Calculated properties

NbNiSn [F-43m, cubic], (110)-oriented surface, 12.6-Å-thick slab
functional: HSE06
remark: doubtful: it includes the strain energy of another functional's geometry
specific surface energy: 1.5 J/m^2

CaZrP2 [R3m, rhombohedral], (11-20)-oriented surface, 9.4-Å-thick slab
functional: r2SCAN+SOC
remark: doubtful: it includes the strain energy of another functional's geometry
specific surface energy: 1.2 J/m^2

AuAsO4 [I-4, tetragonal], (100)-oriented surface, 12.1-Å-thick slab
functional: r2SCAN+D3(BJ)
specific surface energy: 0.6 J/m^2

calcium metavanadate (CaV2O6) [C2/c, monoclinic], (001)-oriented surface, 5.6-Å-thick slab
functional: CHGNet 0.3.0 (machine-learned potential)
specific surface energy: 0.3 J/m^2

Zr5GaSn2 [I4/mcm, tetragonal], (101)-oriented surface, 12.2-Å-thick slab
functional: r²SCAN
specific surface energy: 1.7 J/m^2

RhCu3Al6 [P3m1], (11-20) surface, 4.1 Å film
functional: PET-MAD-S 1.6 (machine-learned potential)
specific surface energy: 1.4 J/m^2

FeIr2Pd [R-3m, rhombohedral], (11-20)-oriented surface, 5.4-Å-thick slab
functional: SevenNet-l3i5 (machine-learned potential)
specific surface energy: 1.9 J/m^2

Ni2GaP [P21/c], (001) surface, 7.8 Å film
functional: LDA
remark: doubtful: it includes the strain energy of another functional's geometry
specific surface energy: 2.2 J/m^2

CsZnAs [C2/m, monoclinic], (010)-oriented surface, 8.3-Å-thick slab
functional: HSE06
specific surface energy: 0.4 J/m^2

MgPt2Al [I4/mmm, tetragonal], (100)-oriented surface, 6.1-Å-thick slab
functional: vdW-DF3-opt2
remark: doubtful: it includes the strain energy of another functional's geometry
specific surface energy: 1.6 J/m^2

YMoN3 [Pmc21], (110) surface, 12.1 Å film
functional: PBEsol
specific surface energy: 1.4 J/m^2

wurtzite indium bismuthide, (11-20)-oriented surface, 7.1-Å-thick slab
functional: PET-MAD-S 1.6 (machine-learned potential)
specific surface energy: 0.3 J/m^2

NbSiC2 [Pmn2_1, orthorhombic], (100)-oriented surface, 9.5-Å-thick slab
functional: HISS
remark: doubtful: it includes the strain energy of another functional's geometry
specific surface energy: 2.0 J/m^2

MgHg2SSe2 [Cmc2_1, orthorhombic], (010)-oriented surface, 10.9-Å-thick slab
functional: PET-OMAD-S (machine-learned potential)
specific surface energy: 0.3 J/m^2

Ba2LaAg6 [P6/mmm], (10-10) surface, 7.2 Å film
functional: HSE06
remark: doubtful: it includes the strain energy of another functional's geometry
specific surface energy: 0.6 J/m^2

Fe4Ge [I4/m], (110) surface, 13.1 Å film
functional: SevenNet-l3i5 (machine-learned potential)
specific surface energy: 2.2 J/m^2

Mg2HgS3 [Fdd2], (010) surface, 12.1 Å film
functional: optB88-vdW
remark: doubtful: it includes the strain energy of another functional's geometry
specific surface energy: 0.6 J/m^2

NbRhNi [Amm2, orthorhombic], (010)-oriented surface, 7.2-Å-thick slab
functional: r²SCAN
specific surface energy: 2.7 J/m^2

PtTe [P4_2/mmc, tetragonal], (101)-oriented surface, 6.8-Å-thick slab
functional: PET-OMAD-S (machine-learned potential)
specific surface energy: 0.5 J/m^2

BaAu2InSn [I-4m2, tetragonal], (100)-oriented surface, 4.6-Å-thick slab
functional: HSEsol
remark: doubtful: it includes the strain energy of another functional's geometry
specific surface energy: 0.8 J/m^2

La2PtSn2 [C2/m, monoclinic], (010)-oriented surface, 7.0-Å-thick slab
functional: PBEsol
specific surface energy: 1.2 J/m^2

V2MoPd [P4/mmm, tetragonal], (110)-oriented surface, 8.7-Å-thick slab
functional: vdW-DF3-opt2
remark: doubtful: it includes the strain energy of another functional's geometry
specific surface energy: 2.4 J/m^2

AgCl [R3m], (11-20) surface, 6.3 Å film
functional: PBEsol
remark: doubtful: the cells may differ in a second way, such as a distortion that only some of them made, so their differences needn't come from the stated change
specific surface energy: 0.1 J/m^2

Ag2Zn3Ga2 [C2/m, monoclinic], (100)-oriented surface, 17.3-Å-thick slab
functional: r²SCAN
specific surface energy: 1.0 J/m^2

Nb2Co [I4/mcm, tetragonal], (101)-oriented surface, 3.8-Å-thick slab
functional: HISS+SOC
remark: doubtful: it includes the strain energy of another functional's geometry
specific surface energy: 2.8 J/m^2

Ti2ZnSn [I4/mmm, tetragonal], (100)-oriented surface, 8.0-Å-thick slab
functional: HSE06
remark: doubtful: it includes the strain energy of another functional's geometry
specific surface energy: 1.6 J/m^2

Ba2SrMg [P4mm], (110) surface, 9.0 Å film
functional: LDA
remark: doubtful: it includes the strain energy of another functional's geometry
specific surface energy: 0.6 J/m^2

BaZnCl4 [Pbcn, orthorhombic], (001)-oriented surface, 3.4-Å-thick slab
functional: r2SCAN+D4
specific surface energy: 0.3 J/m^2

Ta2NbO6 [P4_2/mnm, tetragonal], (001)-oriented surface, 13.0-Å-thick slab
functional: MACE-MPA-0 (machine-learned potential)
specific surface energy: 1.3 J/m^2

V2MoCr [P4/mmm, tetragonal], (110)-oriented surface, 6.3-Å-thick slab
functional: r²SCAN
specific surface energy: 3.0 J/m^2

GaO [P41212], (001) surface, 9.0 Å film
functional: WC
remark: doubtful: it includes the strain energy of another functional's geometry
specific surface energy: 1.7 J/m^2

HfZr3CN3 [P4mm, tetragonal], (110)-oriented surface, 9.1-Å-thick slab
functional: HISS
remark: doubtful: it includes the strain energy of another functional's geometry
specific surface energy: 1.6 J/m^2